DFT results

Calculations on gaseous AsH(NMe2) (name: (dimethylamido)hydridoarsenic) with binary-encounter-Bethe (BEB) theory on Hartree-Fock orbitals with an ωB97M-V threshold (remark: not checked against measurements) yield a total electron-impact ionization cross section at the peak of 12.1 Å² and an energy of the electron-impact ionisation cross-section maximum of 68 eV. With binary-encounter-Bethe (BEB) theory on Hartree-Fock orbitals with an ωB97M-V threshold, we obtain for gaseous CrCl (name: chromium monochloride) (remark: not checked against measurements; Hartree-Fock's electronic state may differ from DFT's) a total electron-impact ionization cross section at the peak of 7.10 Å² and an energy of the electron-impact ionisation cross-section maximum of 66 eV.